Relaxed structures from a DFT study of a neutral Bi atom on Si's site in H-covered Si(001)-2×1, strained by +1.5% in its plane

They can include metastable forms and reference structures, such as a clean host or a free molecule. Learned potentials proposed many of the starting structures, and made any amorphous part.

A slab (BiH48Si223, net moment 1 μB), relaxed in r2SCAN+rVV10 with the first 64 atoms held:
272
Lattice="15.6054 0 0 0 15.6054 0 0 0 32.5" pbc="T T F"
H 1.144 1.951 6
H 2.758 1.951 6
H 5.045 1.951 6
H 6.659 1.951 6
H 8.946 1.951 6
H 10.56 1.951 6
H 12.848 1.951 6
H 14.462 1.951 6
H 1.144 5.852 6
H 2.758 5.852 6
H 5.045 5.852 6
H 6.659 5.852 6
H 8.946 5.852 6
H 10.56 5.852 6
H 12.848 5.852 6
H 14.462 5.852 6
H 1.144 9.753 6
H 2.758 9.753 6
H 5.045 9.753 6
H 6.659 9.753 6
H 8.946 9.753 6
H 10.56 9.753 6
H 12.848 9.753 6
H 14.462 9.753 6
H 1.144 13.655 6
H 2.758 13.655 6
H 5.045 13.655 6
H 6.659 13.655 6
H 8.946 13.655 6
H 10.56 13.655 6
H 12.848 13.655 6
H 14.462 13.655 6
Si 0 1.951 6.955
Si 3.901 1.951 6.955
Si 7.803 1.951 6.955
Si 11.704 1.951 6.955
Si 0 5.852 6.955
Si 3.901 5.852 6.955
Si 7.803 5.852 6.955
Si 11.704 5.852 6.955
Si 0 9.753 6.955
Si 3.901 9.753 6.955
Si 7.803 9.753 6.955
Si 11.704 9.753 6.955
Si 0 13.655 6.955
Si 3.901 13.655 6.955
Si 7.803 13.655 6.955
Si 11.704 13.655 6.955
Si 0 0 8.3
Si 3.901 0 8.3
Si 7.803 0 8.3
Si 11.704 0 8.3
Si 0 3.901 8.3
Si 3.901 3.901 8.3
Si 7.803 3.901 8.3
Si 11.704 3.901 8.3
Si 0 7.803 8.3
Si 3.901 7.803 8.3
Si 7.803 7.803 8.3
Si 11.704 7.803 8.3
Si 0 11.704 8.3
Si 3.901 11.704 8.3
Si 7.803 11.704 8.3
Si 11.704 11.704 8.3
Si 1.951 0.002 9.637
Si 5.852 0 9.646
Si 9.753 0 9.639
Si 13.655 0 9.646
Si 1.951 3.902 9.639
Si 5.852 3.901 9.646
Si 9.753 3.901 9.64
Si 13.655 3.901 9.646
Si 1.951 7.802 9.638
Si 5.852 7.803 9.646
Si 9.753 7.802 9.64
Si 13.655 7.803 9.646
Si 1.951 11.702 9.637
Si 5.852 11.704 9.646
Si 9.753 11.703 9.639
Si 13.655 11.704 9.646
Si 1.951 1.952 10.979
Si 5.851 1.951 10.993
Si 9.753 1.951 10.98
Si 13.656 1.951 10.993
Si 1.951 5.852 10.979
Si 5.852 5.852 10.993
Si 9.753 5.852 10.98
Si 13.655 5.852 10.993
Si 1.951 9.752 10.979
Si 5.851 9.753 10.992
Si 9.753 9.753 10.98
Si 13.656 9.753 10.992
Si 1.951 13.655 10.971
Si 5.851 13.655 10.991
Si 9.753 13.655 10.978
Si 13.656 13.655 10.991
Si 0.009 1.952 12.33
Si 3.893 1.952 12.33
Si 7.81 1.951 12.33
Si 11.697 1.951 12.33
Si 0.009 5.852 12.329
Si 3.893 5.852 12.329
Si 7.81 5.852 12.33
Si 11.697 5.852 12.33
Si 0.008 9.752 12.33
Si 3.893 9.752 12.33
Si 7.81 9.753 12.33
Si 11.697 9.753 12.33
Si 0.013 13.654 12.322
Si 3.889 13.655 12.322
Si 7.81 13.654 12.327
Si 11.697 13.655 12.327
Si 7.813 -0.001 13.671
Si 11.694 -0.001 13.671
Si 0.013 3.902 13.675
Si 3.888 3.903 13.675
Si 7.812 3.902 13.674
Si 11.694 3.902 13.674
Si 0.013 7.801 13.675
Si 3.889 7.801 13.674
Si 7.812 7.802 13.674
Si 11.694 7.802 13.674
Si 0.017 11.706 13.667
Si 3.884 11.707 13.667
Si 7.812 11.705 13.671
Si 11.694 11.705 13.671
Si 0.017 15.603 13.667
Si 3.885 15.603 13.667
Si 1.95 0.001 15.042
Si 9.753 -0.001 15.038
Si 1.951 3.903 15.044
Si 5.85 3.902 14.992
Si 9.753 3.899 15.039
Si 13.656 3.901 14.993
Si 1.95 7.801 15.044
Si 5.851 7.802 14.993
Si 9.753 7.804 15.039
Si 13.656 7.802 14.992
Si 1.951 11.703 15.042
Si 5.844 11.711 14.981
Si 9.753 11.705 15.038
Si 13.662 11.711 14.981
Si 5.845 15.598 14.981
Si 13.662 15.598 14.981
Si 5.837 1.94 16.31
Si 13.671 1.94 16.311
Si 5.851 5.852 16.33
Si 13.656 5.852 16.33
Si 5.836 9.764 16.311
Si 13.67 9.763 16.31
Si 5.848 13.655 16.323
Si 13.659 13.654 16.323
Si 9.754 1.95 16.392
Si 1.951 1.953 16.399
Si 1.951 5.852 16.401
Si 9.753 5.852 16.39
Si 1.951 9.75 16.399
Si 9.753 9.754 16.392
Si 1.951 13.655 16.394
Si 9.753 13.655 16.394
Si 7.751 1.931 17.678
Si 11.756 1.932 17.678
Si 15.57 1.949 17.705
Si 3.938 1.951 17.705
Si 3.94 5.852 17.71
Si 7.769 5.852 17.701
Si 11.738 5.852 17.701
Si 15.567 5.852 17.709
Si 3.937 9.755 17.705
Si 7.751 9.772 17.678
Si 11.756 9.773 17.678
Si 15.569 9.753 17.705
Si 3.937 13.654 17.703
Si 7.762 13.655 17.697
Si 11.745 13.655 17.697
Si 15.569 13.655 17.703
Si 3.95 -0.001 19.047
Si 15.556 -0.001 19.047
Si 7.716 3.879 19.014
Si 11.792 3.879 19.013
Si 7.714 7.825 19.013
Si 11.791 7.825 19.013
Si 3.951 11.705 19.047
Si 7.748 11.708 19.044
Si 11.759 11.708 19.044
Si 15.557 11.704 19.047
Si 7.747 15.601 19.044
Si 11.759 15.601 19.044
Si 3.954 3.902 19.053
Si 15.553 3.901 19.053
Si 3.953 7.802 19.053
Si 15.553 7.802 19.053
Si 9.754 3.651 20.126
Si 9.752 8.054 20.126
Si 1.95 -0.001 20.283
Si 1.951 3.897 20.282
Si 1.95 7.807 20.282
Si 1.951 11.705 20.283
Si 9.754 11.735 20.272
Si 9.753 15.574 20.272
Si 5.853 3.9 20.508
Si 13.654 3.901 20.508
Si 5.853 7.803 20.508
Si 13.654 7.804 20.508
Si 5.85 11.709 20.491
Si 13.656 11.709 20.491
Si 5.85 15.601 20.491
Si 13.657 15.601 20.491
Si 1.951 1.948 21.584
Si 9.754 1.878 21.599
Si 1.951 5.852 21.574
Bi 9.753 5.852 21.563
Si 1.951 9.756 21.584
Si 9.753 9.826 21.599
Si 1.951 13.655 21.584
Si 9.753 13.655 21.584
Si 5.848 1.943 21.88
Si 13.658 1.944 21.879
Si 5.823 5.852 21.9
Si 13.683 5.852 21.9
Si 5.848 9.76 21.879
Si 13.658 9.761 21.88
Si 5.85 13.654 21.878
Si 13.657 13.655 21.878
Si 0.126 1.947 23.084
Si 3.775 1.948 23.084
Si 7.924 1.942 23.082
Si 11.583 1.942 23.082
Si 0.147 5.852 23.084
Si 3.754 5.852 23.085
Si 0.126 9.756 23.084
Si 3.775 9.757 23.084
Si 7.924 9.762 23.082
Si 11.583 9.762 23.082
Si 0.124 13.655 23.082
Si 3.777 13.655 23.082
Si 7.925 13.655 23.078
Si 11.582 13.655 23.078
Si 7.752 5.853 23.32
Si 11.755 5.852 23.32
Si 0.746 3.896 24.281
Si 3.156 3.896 24.282
Si 8.542 3.858 24.336
Si 10.965 3.857 24.336
Si 0.746 7.808 24.282
Si 3.156 7.808 24.281
Si 8.541 7.847 24.336
Si 10.965 7.847 24.336
Si 0.745 11.706 24.281
Si 3.157 11.706 24.281
Si 8.548 11.711 24.278
Si 10.958 11.71 24.278
Si 0.745 15.603 24.281
Si 3.156 15.603 24.281
Si 8.548 15.599 24.278
Si 10.959 15.599 24.278
H 0.228 0 25.682
H 3.673 0 25.683
H 8.03 0.002 25.679
H 11.477 0.001 25.679
H 8.066 3.76 25.749
H 11.441 3.759 25.749
H 0.224 3.903 25.681
H 3.677 3.903 25.681
H 0.224 7.801 25.681
H 3.677 7.801 25.681
H 8.065 7.945 25.749
H 11.44 7.945 25.749
H 0.228 11.705 25.682
H 3.674 11.705 25.682
H 8.03 11.703 25.679
H 11.476 11.703 25.678

A slab (BiH48Si223, net moment 1 μB), relaxed in r2SCAN+rVV10 with the first 64 atoms held:
272
Lattice="15.6054 0 0 0 15.6054 0 0 0 32.5" pbc="T T F"
H 1.144 1.951 6
H 2.758 1.951 6
H 5.045 1.951 6
H 6.659 1.951 6
H 8.946 1.951 6
H 10.56 1.951 6
H 12.848 1.951 6
H 14.462 1.951 6
H 1.144 5.852 6
H 2.758 5.852 6
H 5.045 5.852 6
H 6.659 5.852 6
H 8.946 5.852 6
H 10.56 5.852 6
H 12.848 5.852 6
H 14.462 5.852 6
H 1.144 9.753 6
H 2.758 9.753 6
H 5.045 9.753 6
H 6.659 9.753 6
H 8.946 9.753 6
H 10.56 9.753 6
H 12.848 9.753 6
H 14.462 9.753 6
H 1.144 13.655 6
H 2.758 13.655 6
H 5.045 13.655 6
H 6.659 13.655 6
H 8.946 13.655 6
H 10.56 13.655 6
H 12.848 13.655 6
H 14.462 13.655 6
Si 0 1.951 6.955
Si 3.901 1.951 6.955
Si 7.803 1.951 6.955
Si 11.704 1.951 6.955
Si 0 5.852 6.955
Si 3.901 5.852 6.955
Si 7.803 5.852 6.955
Si 11.704 5.852 6.955
Si 0 9.753 6.955
Si 3.901 9.753 6.955
Si 7.803 9.753 6.955
Si 11.704 9.753 6.955
Si 0 13.655 6.955
Si 3.901 13.655 6.955
Si 7.803 13.655 6.955
Si 11.704 13.655 6.955
Si 0 0 8.3
Si 3.901 0 8.3
Si 7.803 0 8.3
Si 11.704 0 8.3
Si 0 3.901 8.3
Si 3.901 3.901 8.3
Si 7.803 3.901 8.3
Si 11.704 3.901 8.3
Si 0 7.803 8.3
Si 3.901 7.803 8.3
Si 7.803 7.803 8.3
Si 11.704 7.803 8.3
Si 0 11.704 8.3
Si 3.901 11.704 8.3
Si 7.803 11.704 8.3
Si 11.704 11.704 8.3
Si 1.951 0 9.639
Si 5.852 0 9.645
Si 9.753 0 9.639
Si 13.655 0 9.639
Si 1.951 3.901 9.64
Si 5.852 3.901 9.646
Si 9.753 3.901 9.64
Si 13.655 3.901 9.645
Si 1.951 7.803 9.64
Si 5.852 7.803 9.646
Si 9.753 7.803 9.64
Si 13.655 7.803 9.645
Si 1.951 11.705 9.64
Si 5.852 11.705 9.646
Si 9.753 11.705 9.64
Si 13.655 11.705 9.645
Si 1.951 1.95 10.981
Si 5.852 1.949 10.992
Si 9.753 1.95 10.981
Si 13.655 1.946 10.985
Si 1.951 5.851 10.981
Si 5.852 5.851 10.992
Si 9.753 5.851 10.981
Si 13.655 5.852 10.991
Si 1.951 9.754 10.981
Si 5.852 9.754 10.992
Si 9.753 9.754 10.981
Si 13.655 9.753 10.991
Si 1.951 13.656 10.981
Si 5.852 13.656 10.992
Si 9.753 13.656 10.981
Si 13.654 13.66 10.985
Si 0.004 1.945 12.324
Si 3.895 1.949 12.33
Si 7.809 1.948 12.33
Si 11.701 1.946 12.324
Si 0.006 5.851 12.329
Si 3.895 5.851 12.33
Si 7.809 5.85 12.331
Si 11.698 5.851 12.329
Si 0.006 9.754 12.329
Si 3.895 9.755 12.331
Si 7.809 9.755 12.33
Si 11.698 9.755 12.329
Si 0.003 13.659 12.324
Si 3.895 13.657 12.33
Si 7.809 13.657 12.33
Si 11.7 13.66 12.324
Si 0.01 -0.001 13.675
Si 3.893 0 13.677
Si 7.811 0 13.677
Si 11.694 0.001 13.675
Si 0.003 3.893 13.664
Si 3.89 3.899 13.672
Si 7.814 3.898 13.672
Si 11.701 3.894 13.663
Si 0.009 7.802 13.673
Si 3.89 7.803 13.672
Si 7.814 7.802 13.672
Si 11.695 7.803 13.673
Si 0.003 11.711 13.663
Si 3.89 11.707 13.672
Si 7.813 11.706 13.672
Si 11.701 11.712 13.664
Si 1.952 0 15.043
Si 5.852 0 15.001
Si 9.751 0 15.043
Si 13.655 0 14.996
Si 1.94 3.886 15.024
Si 5.852 3.898 14.996
Si 9.764 3.885 15.024
Si 13.655 3.899 14.995
Si 1.951 7.803 15.039
Si 5.852 7.803 14.991
Si 9.753 7.803 15.039
Si 13.655 7.803 14.997
Si 1.94 11.72 15.024
Si 5.852 11.708 14.996
Si 9.764 11.719 15.024
Si 13.655 11.706 14.995
Si 5.852 1.951 16.336
Si 13.654 1.951 16.33
Si 13.655 5.85 16.33
Si 5.852 5.85 16.323
Si 5.852 9.755 16.323
Si 13.654 9.755 16.33
Si 5.852 13.654 16.336
Si 13.655 13.654 16.33
Si 1.952 1.949 16.396
Si 9.752 1.948 16.396
Si 1.934 5.836 16.37
Si 9.771 5.836 16.37
Si 1.933 9.77 16.37
Si 9.77 9.77 16.37
Si 1.952 13.657 16.396
Si 9.752 13.656 16.396
Si 3.938 1.948 17.714
Si 7.766 1.948 17.714
Si 11.737 1.951 17.706
Si 15.572 1.952 17.705
Si 3.915 5.815 17.668
Si 7.79 5.815 17.668
Si 11.739 5.85 17.707
Si 15.571 5.851 17.708
Si 3.914 9.79 17.668
Si 7.789 9.791 17.668
Si 11.739 9.754 17.708
Si 15.57 9.755 17.707
Si 3.937 13.658 17.714
Si 7.766 13.658 17.714
Si 11.737 13.654 17.705
Si 15.572 13.654 17.706
Si 3.73 7.803 18.887
Si 7.973 7.803 18.887
Si 11.749 0 19.045
Si 15.56 0 19.045
Si 3.952 0 19.061
Si 7.752 0 19.061
Si 3.951 3.897 19.061
Si 7.751 3.898 19.06
Si 11.753 3.901 19.051
Si 15.556 3.902 19.05
Si 11.773 7.802 19.053
Si 15.536 7.803 19.053
Si 3.953 11.708 19.06
Si 7.752 11.708 19.061
Si 11.754 11.704 19.05
Si 15.556 11.704 19.051
Si 1.949 0 20.292
Si 9.754 0 20.292
Si 1.948 3.899 20.293
Si 9.755 3.898 20.293
Si 1.9 7.803 20.313
Si 9.804 7.802 20.313
Si 1.949 11.707 20.293
Si 9.756 11.707 20.293
Si 5.852 0 20.516
Si 13.655 0 20.48
Si 5.852 3.853 20.515
Si 13.654 3.902 20.495
Bi 5.852 7.803 20.533
Si 13.655 7.803 20.497
Si 13.655 11.704 20.495
Si 5.852 11.752 20.515
Si 1.947 1.95 21.597
Si 9.758 1.949 21.597
Si 1.955 5.842 21.607
Si 9.748 5.842 21.607
Si 1.956 9.763 21.607
Si 9.749 9.763 21.607
Si 1.946 13.656 21.597
Si 9.756 13.656 21.597
Si 5.853 1.933 21.91
Si 13.655 1.944 21.866
Si 13.654 5.853 21.879
Si 13.655 9.752 21.88
Si 5.851 13.673 21.91
Si 13.654 13.661 21.866
Si 5.851 5.614 22.093
Si 5.852 9.992 22.093
Si 0.109 1.944 23.08
Si 11.596 1.944 23.081
Si 3.765 1.951 23.106
Si 7.94 1.95 23.106
Si 0.117 5.848 23.095
Si 11.586 5.848 23.094
Si 0.117 9.757 23.094
Si 11.587 9.757 23.095
Si 0.108 13.662 23.081
Si 3.764 13.655 23.106
Si 7.939 13.654 23.106
Si 11.595 13.661 23.08
Si 3.74 5.816 23.163
Si 7.963 5.815 23.163
Si 3.741 9.79 23.163
Si 7.963 9.789 23.163
Si 0.726 0 24.287
Si 3.137 0 24.297
Si 8.566 0 24.297
Si 10.978 0 24.287
Si 0.694 3.887 24.3
Si 3.098 3.869 24.341
Si 8.606 3.868 24.341
Si 11.01 3.886 24.3
Si 0.732 7.803 24.296
Si 3.147 7.803 24.323
Si 8.557 7.802 24.323
Si 10.972 7.802 24.296
Si 0.694 11.72 24.3
Si 3.098 11.737 24.341
Si 8.605 11.736 24.341
Si 11.01 11.719 24.3
H 0.199 0 25.684
H 3.649 0 25.7
H 8.055 0 25.7
H 11.505 0 25.685
H 0.143 3.885 25.688
H 3.61 3.856 25.744
H 8.095 3.855 25.744
H 11.561 3.884 25.688
H 0.205 7.803 25.694
H 3.65 7.802 25.729
H 8.054 7.803 25.729
H 11.499 7.802 25.694
H 0.143 11.721 25.688
H 8.094 11.749 25.744
H 11.561 11.72 25.688
H 3.609 11.75 25.744

A slab (BiH48Si223, net moment 1 μB), relaxed in r2SCAN+rVV10 with the first 64 atoms held:
272
Lattice="15.6054 0 0 0 15.6054 0 0 0 32.5" pbc="T T F"
H 1.144 1.951 6
H 2.758 1.951 6
H 5.045 1.951 6
H 6.659 1.951 6
H 8.946 1.951 6
H 10.56 1.951 6
H 12.848 1.951 6
H 14.462 1.951 6
H 1.144 5.852 6
H 2.758 5.852 6
H 5.045 5.852 6
H 6.659 5.852 6
H 8.946 5.852 6
H 10.56 5.852 6
H 12.848 5.852 6
H 14.462 5.852 6
H 1.144 9.753 6
H 2.758 9.753 6
H 5.045 9.753 6
H 6.659 9.753 6
H 8.946 9.753 6
H 10.56 9.753 6
H 12.848 9.753 6
H 14.462 9.753 6
H 1.144 13.655 6
H 2.758 13.655 6
H 5.045 13.655 6
H 6.659 13.655 6
H 8.946 13.655 6
H 10.56 13.655 6
H 12.848 13.655 6
H 14.462 13.655 6
Si 0 1.951 6.955
Si 3.901 1.951 6.955
Si 7.803 1.951 6.955
Si 11.704 1.951 6.955
Si 0 5.852 6.955
Si 3.901 5.852 6.955
Si 7.803 5.852 6.955
Si 11.704 5.852 6.955
Si 0 9.753 6.955
Si 3.901 9.753 6.955
Si 7.803 9.753 6.955
Si 11.704 9.753 6.955
Si 0 13.655 6.955
Si 3.901 13.655 6.955
Si 7.803 13.655 6.955
Si 11.704 13.655 6.955
Si 0 0 8.3
Si 3.901 0 8.3
Si 7.803 0 8.3
Si 11.704 0 8.3
Si 0 3.901 8.3
Si 3.901 3.901 8.3
Si 7.803 3.901 8.3
Si 11.704 3.901 8.3
Si 0 7.803 8.3
Si 3.901 7.803 8.3
Si 7.803 7.803 8.3
Si 11.704 7.803 8.3
Si 0 11.704 8.3
Si 3.901 11.704 8.3
Si 7.803 11.704 8.3
Si 11.704 11.704 8.3
Si 1.951 0 9.633
Si 5.853 0 9.646
Si 9.753 0 9.638
Si 13.654 0 9.646
Si 1.951 3.901 9.638
Si 5.852 3.901 9.646
Si 9.753 3.901 9.64
Si 13.655 3.901 9.646
Si 1.951 7.803 9.638
Si 5.852 7.803 9.647
Si 9.753 7.803 9.64
Si 13.655 7.803 9.647
Si 1.951 11.704 9.638
Si 5.852 11.704 9.646
Si 9.753 11.704 9.64
Si 13.655 11.704 9.646
Si 1.951 1.947 10.973
Si 9.753 1.949 10.98
Si 5.853 1.95 10.992
Si 13.654 1.95 10.992
Si 1.951 5.852 10.978
Si 5.852 5.852 10.993
Si 9.753 5.852 10.981
Si 13.655 5.852 10.993
Si 1.951 9.753 10.978
Si 5.852 9.754 10.993
Si 9.753 9.753 10.981
Si 13.655 9.754 10.993
Si 1.95 13.659 10.973
Si 5.853 13.655 10.992
Si 9.753 13.656 10.98
Si 13.654 13.655 10.992
Si 0.011 1.946 12.323
Si 3.891 1.946 12.323
Si 7.811 1.949 12.33
Si 11.696 1.949 12.329
Si 0.009 5.851 12.328
Si 3.893 5.851 12.328
Si 7.81 5.851 12.33
Si 11.697 5.851 12.33
Si 0.009 9.754 12.328
Si 3.893 9.754 12.328
Si 7.81 9.754 12.33
Si 11.696 9.755 12.33
Si 0.011 13.659 12.323
Si 3.891 13.659 12.323
Si 7.811 13.656 12.329
Si 11.695 13.656 12.33
Si 0.012 0 13.672
Si 3.889 0 13.672
Si 7.815 0 13.675
Si 11.692 0 13.675
Si 0.018 3.894 13.662
Si 3.883 3.895 13.663
Si 7.813 3.899 13.672
Si 11.694 3.9 13.672
Si 0.013 7.802 13.671
Si 3.888 7.803 13.671
Si 7.812 7.802 13.672
Si 11.695 7.803 13.672
Si 0.018 11.71 13.663
Si 3.883 11.711 13.662
Si 7.813 11.705 13.672
Si 11.694 11.706 13.672
Si 1.951 0 15.039
Si 5.852 0 14.992
Si 9.753 0 15.042
Si 13.655 0 14.992
Si 1.951 3.898 15.039
Si 5.842 3.885 14.976
Si 9.753 3.901 15.043
Si 13.665 3.885 14.976
Si 1.951 7.803 15.042
Si 5.85 7.803 14.992
Si 9.753 7.803 15.035
Si 13.657 7.802 14.992
Si 1.95 11.707 15.039
Si 5.842 11.72 14.976
Si 9.753 11.704 15.043
Si 13.665 11.72 14.976
Si 5.849 1.947 16.324
Si 13.658 1.947 16.324
Si 5.833 5.835 16.3
Si 13.674 5.835 16.3
Si 5.832 9.77 16.3
Si 13.674 9.77 16.3
Si 5.849 13.659 16.324
Si 13.657 13.658 16.324
Si 1.95 1.95 16.393
Si 9.753 1.952 16.396
Si 1.951 5.849 16.393
Si 9.754 5.855 16.39
Si 1.95 9.756 16.393
Si 9.753 9.751 16.39
Si 1.951 13.656 16.393
Si 9.753 13.654 16.396
Si 3.937 1.948 17.703
Si 7.764 1.947 17.702
Si 11.743 1.946 17.701
Si 15.569 1.948 17.704
Si 3.937 5.847 17.704
Si 7.743 5.817 17.669
Si 11.764 5.817 17.67
Si 15.57 5.847 17.704
Si 3.937 9.759 17.704
Si 7.742 9.788 17.67
Si 11.763 9.788 17.669
Si 15.57 9.758 17.704
Si 3.937 13.658 17.704
Si 7.764 13.659 17.701
Si 11.742 13.658 17.702
Si 15.569 13.657 17.703
Si 7.51 7.803 18.904
Si 11.996 7.803 18.904
Si 3.952 0 19.049
Si 7.751 0 19.047
Si 11.756 0 19.047
Si 15.554 0 19.049
Si 3.949 3.898 19.046
Si 7.744 3.894 19.047
Si 11.762 3.894 19.047
Si 15.558 3.897 19.046
Si 3.933 7.803 19.043
Si 15.573 7.802 19.043
Si 3.949 11.708 19.046
Si 7.744 11.711 19.047
Si 11.762 11.712 19.047
Si 15.558 11.708 19.046
Si 1.951 0 20.284
Si 9.753 0 20.28
Si 9.753 3.838 20.267
Si 1.951 3.898 20.284
Si 1.951 7.803 20.284
Bi 9.753 7.803 20.278
Si 1.95 11.707 20.284
Si 9.753 11.768 20.267
Si 5.853 0 20.496
Si 13.654 0.001 20.496
Si 5.847 3.893 20.496
Si 13.66 3.894 20.496
Si 5.795 7.803 20.523
Si 13.711 7.803 20.523
Si 5.847 11.712 20.496
Si 13.66 11.712 20.496
Si 1.95 1.95 21.587
Si 9.753 1.925 21.592
Si 1.951 5.849 21.583
Si 1.951 9.756 21.583
Si 1.951 13.656 21.587
Si 9.753 13.68 21.592
Si 9.754 5.621 21.736
Si 9.753 9.984 21.736
Si 5.852 1.947 21.884
Si 13.655 1.947 21.884
Si 5.846 5.837 21.889
Si 13.66 5.837 21.889
Si 5.846 9.768 21.889
Si 13.66 9.769 21.889
Si 5.852 13.659 21.884
Si 13.655 13.659 21.884
Si 0.124 1.949 23.086
Si 3.777 1.949 23.086
Si 7.927 1.948 23.089
Si 11.579 1.948 23.089
Si 0.13 5.848 23.088
Si 3.771 5.848 23.088
Si 0.13 9.757 23.088
Si 3.771 9.757 23.088
Si 0.124 13.656 23.086
Si 3.777 13.656 23.086
Si 7.927 13.658 23.089
Si 11.58 13.657 23.089
Si 7.893 5.815 23.153
Si 11.614 5.815 23.154
Si 7.892 9.791 23.154
Si 11.614 9.79 23.153
Si 0.745 0 24.285
Si 3.156 0 24.285
Si 8.547 0 24.285
Si 10.959 0 24.285
Si 0.746 3.897 24.287
Si 3.156 3.897 24.287
Si 8.542 3.868 24.343
Si 10.964 3.867 24.343
Si 0.745 7.803 24.283
Si 3.157 7.803 24.283
Si 8.548 7.803 24.282
Si 10.958 7.803 24.282
Si 0.745 11.708 24.287
Si 3.156 11.708 24.287
Si 8.543 11.738 24.343
Si 10.965 11.738 24.343
H 0.227 0 25.686
H 3.674 0 25.686
H 8.029 0 25.686
H 11.478 0.001 25.686
H 8.025 3.813 25.745
H 11.479 3.811 25.744
H 0.226 3.901 25.687
H 3.677 3.9 25.687
H 0.227 7.803 25.684
H 3.674 7.803 25.684
H 8.054 7.802 25.691
H 11.453 7.803 25.691
H 0.224 11.705 25.687
H 3.676 11.704 25.687
H 8.027 11.794 25.744
H 11.481 11.793 25.744
